- the gas-phase dissociative electron attachment e⁻ + AsH2(OEt) → AsH(OEt) + H⁻: r²SCAN-D4//ωB97X-D3(BJ) (remark: not checked against measurements) 0 K thermochemical threshold energy 2.21 eV
- single Nb atom on freestanding 1H-TaS2 monolayer with an S divacancy formed by removing the top and bottom S atoms of one column: rev-vdW-DF2 (remark: not checked against measurements) through-sheet diffusion barrier from where the atom lands 2.57 eV
- clean Ru(0001), reaction [C6H15O3Si]* + HfI4 → I* + [C6H15O3Si]HfI3* at a full inhibitor layer of trimethoxy(propyl)silane (bound by Si(nPr)(OMe)3 → SiC6H15O3* + ½ H2; 1.9 per nm²), 1.57 nm² cell: r²SCAN+rVV10 (remark: not checked against measurements; other bonds change too) ΔE, separated reactants → adsorbed products -3.06 eV
- hydroxylated wurtzite ZnO(0001), with 5.6 bridging OH per nm², after adsorbing 1.8 HCl per nm², removal of one surface atom as H2O(g), 1.08 nm² cell: r²SCAN+rVV10 (remark: not checked against measurements; a rebuilt layer, which a real surface needn't reach; an upper bound; the polar slab has an unscreened field) energy cost of removal at the easiest site found, with any ligands abstracted from the surface 1.41 eV
- heavily gallium-doped 3C-SiC (F-43m) with 1.56% silicon-site substitution (7.6×10²⁰ cm⁻³), periodic array of neutral dopants, at the undoped r2SCAN lattice: r²SCAN (remark: the same calculation in HSE06 missed its lab check) rigid-band optical mass change on switching on spin-orbit coupling (undoped host at the same hole concentration) 1 %
- gas-phase reaction Ge2H6 + HF → GeH3F + GeH4: PBE0-D3(BJ) (remark: not checked against measurements) molar enthalpy of reaction, Δ_rH_m, at 298 K -12.9 kJ/mol, entropy of reaction, ΔS_rxn (T = 298 K, P = 1 bar) -3 J/(mol K)
- gaseous InClI2, name: chlorodiiodoindium: r²SCAN-D4//ωB97X-D3(BJ) (remark: not checked against measurements; probably a little low, as the bonds to iodine come out too short) VEA 1.25 eV, vertical detachment energy of the anion 3.20 eV
- W(001)/o-Hf0.5Zr0.5O2/W(001) heterostructure with excess O at an areal density of 6.0 nm⁻², O atom (bonded to 2 W at 2.07 to 2.54 Å and 2 Zr at 2.09 to 2.18 Å; 1.7 Å into the orthorhombic Hf0.5Zr0.5O2 from the electrode's outer plane that the polarization points towards) in a stack: PBEsol ΔSCF on r²SCAN geometries (remark: atoms' shifts narrowly missed their lab check; one small model of the interface; the stack has a lower, rebuilt form; the shift's zero is unsure by a few tenths of an eV) O 1s core-level shift relative to the mean binding energy in orthorhombic Hf0.5Zr0.5O2 3 to 5.5 Å from the metal 0.02 eV, initial-state part of the O 1s shift (relative to the mean line 3 to 5.5 Å from the metal in the orthorhombic Hf0.5Zr0.5O2) 0.57 eV, final-state (screening) part of the O 1s shift (relative to the mean line 3 to 5.5 Å from the metal in the orthorhombic Hf0.5Zr0.5O2) -0.55 eV
- step from cyclo[CCH2CH(O)CHCHCH]* and O* (initial state) to cyclo[CCHCH(O)CHCHCH]* and OH* (final state) on the Mo(110) facet: optB88-vdW//rev-vdW-DF2 (remark: the same calculation in rev-vdW-DF2 missed its lab check) transition-state energy relative to the separately adsorbed reactants 1.55 eV
- low-density a-InGaZnO4 (ρ = 4.75 g/cm³), O atom (bonded to 1 In and 2 Ga; 3.86 Å from the defect) at interstitial H (charge +1; as a hydroxyl; nearest metals Ga at 2.5 Å, Ga at 2.5 Å, Zn at 2.6 Å, In at 2.9 Å and In at 3.2 Å): r²SCAN (remark: not checked against measurements; a learned potential made the glass; the structure isn't a minimum in HSE06; without the cell's charged background, about 0.2 eV higher per unit of positive charge; with the core hole its sign may differ) initial-state ΔBE(O 1s) vs. the O mean in the defect-free film 0.15 eV, O 1s binding energy shift without final-state effects, relative to the same atom in the absence of the defect 0.21 eV
- the reactant complex of the gas-phase reaction Hf(CH3O)3Cp + Si(OH)2(OSiH3)2 → Hf(OSi(OH)(OSiH3)2)(CH3O)3 + CpH, singlet; second reactant: a molecular model of a geminal silanol; surface modeled: silica: ωB97X-D3(BJ) H–C distance (bond formed in the reaction) 3.38 Å, MBO(H–C) for the bond formed during the reaction 0.00
- monoclinic HfO2 (P21/c), interstitial H next to interstitial N, charge -1, spin 1/2, about C1 symmetry, nucleus: H with 1 N at 1.01 Å and 2 Hf at 2.45 to 2.51 Å, part of the defect, 1.01 Å from the atom with the most spin: HSE06 (remark: this charge is never the stable one) ¹H isotropic hyperfine coupling constant -36.8 MHz, ¹H anisotropic hyperfine constant b (A∥ = a + 2b) 21.1 MHz, ∫(ρ↑ − ρ↓) dV over the atom's Voronoi cell 0.022 electrons, PAW-sphere s spin population of the atom -0.009 electrons, spin-up minus spin-down p occupation in the atom's PAW sphere 0.005 electrons
- MgO (Fm-3m), vacancy of Mg next to interstitial H, charge -1, C4v symmetry, local vibrational mode: the highest of 2, mainly a stretch of O-H: r²SCAN single-mode anharmonic fundamental ν01 3285 cm-1, anharmonic first-overtone frequency 6381 cm-1, ν_anh(0→1) with D replacing H 2428 cm-1, frequency ratio r = ω_H/ωD including anharmonicity 1.353, relative anharmonic shift from the harmonic wavenumber -5.3 %
- Ta-substituted 2H-MoTe2 (P63/mmc, 12.5% of the Mo sublattice, 1.6×10²¹ dopants/cm³), bulk layered crystal, periodic array of neutral dopants, at the undoped r2SCAN+rVV10 lattice, no spin-orbit coupling: r²SCAN on r²SCAN+rVV10 geometries (remark: not checked against measurements) change in VBM energy due to doping, with the host atom cores as reference 0.137 eV, VBM spectral weight 93 %, Ta share of the VB edge 7.8 %, energy shift of the bottom of the conduction band on doping, with the cores of the host atoms lined up 0.088 eV, unfolded weight at the conduction band edge Ec 92 %, proportion of the CBM wavefunction residing on Ta 2.9 %
- gas-phase dissociative ionization e⁻ + ZnMe(CH2Ph) → ZnMe⁺ + CH2Ph + 2 e⁻: r²SCAN-D4//ωB97X-D3(BJ) (remark: not checked against measurements) 0 K thermochemical threshold energy 9.83 eV
- free-standing α-Ga2O3(01-12) slab (corundum, R-3c) with 8 cation layers, indexed on a 5.0 × 5.0 × 13.4 Å cell, with 3 H2O taken up on each face per 27 Å² cell: PBEsol on r²SCAN+rVV10 geometries (remark: the same calculation in r2SCAN+rVV10 missed its lab check) surface energy σ (mean of both faces, relative to the crystal and free H2O at 0 K) -0.74 J/m2, total-energy change on adsorption per H2O added to the pristine slab (negative if stabilizing) -1.179 eV
- slab of Si0.5Ge0.5(100) with OH and H bonded to the Si and Ge atoms of each dimer, respectively, on alternating sides of the row, etch step (*Ge)(*GeH)(*Si)Si(OH) + H2O(g) + H2O(g) → (*Ge)(*Si)Si(OH)2 + *GeH2 + H2O(g) (H2O breaking the Si-Ge dimer bond, with a second H2O as the proton's relay), at the Si that starts bonded to O at 1.66, Si at 2.36, Ge at 2.40 and Ge at 2.46 Å, whose 2.46 Å bond breaks, 1.22 nm² cell: transition-state theory on HSE06-D3(BJ)//r²SCAN+rVV10 (remark: r2SCAN+rVV10 missed its lab check on barriers; a higher saddle may lie on the way; one random arrangement of the alloy) log₁₀ of the surface reaction rate constant k (s⁻¹) from the adsorbed state at 25 °C -6.6, log₁₀ of the surface reaction rate constant k (s⁻¹) from the adsorbed state at 250 °C 0.7, log₁₀ of the surface reaction rate constant k (s⁻¹) from the adsorbed state at 600 °C 4.5
- gas-phase reaction WO2Br2 → WO2Br + Br: optB88-vdW//PBE0-D3(BJ) (remark: not checked against measurements) 298 K enthalpy of reaction 389.7 kJ/mol
- W(110)/a-HfO2/W(110) stack with 6.2 extra O atoms per nm², W atom (bonded to 14 W at 2.73 to 3.21 Å; 4.5 Å into the electrode from the electrode's outer plane) in a stack: r²SCAN (remark: one small model of the interface; the stack has a lower, rebuilt form) ground-state QTAIM charge of W 0.01 e
- amorphous multicomponent oxide with In, Ga and Zn cations in a mole ratio of 2:1:2, In atom (neighbours O at 2.11, 2.18, 2.18, 2.39, 2.40 and 2.44 Å; nearest metal Zn at 3.06 Å; 2.57 Å from the defect) at an O vacancy (charge +2; the missing O was bonded to 2 In, 1 Ga and 1 Zn; nearest metals Ga at 2.1 Å, Zn at 2.4 Å, In at 2.4 Å, In at 2.6 Å and Ga at 3.2 Å): r²SCAN (remark: not checked against measurements; a learned potential made the glass; without the cell's charged background, about 0.2 eV higher per unit of positive charge; with the core hole its sign may differ) initial-state ΔBE(In 1s) vs. the In mean in the defect-free film 0.96 eV, In 1s binding energy shift without final-state effects, relative to the same atom in the absence of the defect 0.49 eV
- Mg3Au (P63cm), r2SCAN structure: HSE06 + Boltzmann transport with a constant mean free path (remark: the same calculation in r2SCAN missed its lab check; a component's sign depends on the scattering that is assumed; may not be converged) 295 K ordinary Hall coeff. (low field, B along a, − for electrons, + for holes) 2.76 ×10⁻¹⁰ m³/C, RH (ordinary, B → 0, B ∥ c, T = 295 K, negative if electron-like) -0.602 ×10⁻¹⁰ m³/C, direction-averaged ordinary low-field Hall coefficient RH at 295 K (negative for electrons) 1.64 ×10⁻¹⁰ m³/C
- ZB GaAs, gallium-on-arsenic antisite, charge -1, spin 1/2, about C3v symmetry, nucleus: Ga with 3 As at 2.45 to 2.46 Å and 1 Ga at 2.55 Å, 2.55 Å from the atom with the most spin: PBEsol on HSE06 geometries (remark: the isotropic part lacks core polarization) A_iso(⁶⁹Ga) 416 MHz, b(⁶⁹Ga) (axial hf term, A∥ = a + 2b) 49.3 MHz
- β-Si3N4 (P63/m), O on N's site next to P on Si's site, charge +1, spin 1/2, on the N site with 3 Si at a mean 1.73 Å, about Cs symmetry: DD-PBE0 on HSE06 geometries (remark: this charge is never the stable one) total spin-up minus spin-down population of the N atoms 0.44 electrons, total spin-up minus spin-down population of the O atoms 0.00 electrons, total spin-up minus spin-down population of the P atoms 0.53 electrons, total spin-up minus spin-down population of the Si atoms 0.03 electrons
- H-transfer step from adsorbed CH2CHC to the Ir(211) surface, CH2CHC* → CHCHC* + H*: r²SCAN+rVV10//rev-vdW-DF2 (remark: the same calculation in rev-vdW-DF2 missed its lab check) barrier height from the adsorbed reactant to the transition state 0.12 eV